DFT results

RPBE gives InRu2Y3 (space group Cmcm, No. 63) (remark: −0.70 eV on another face) a nitrogen adsorption energy calculated with the RPBE functional of -1.09 eV.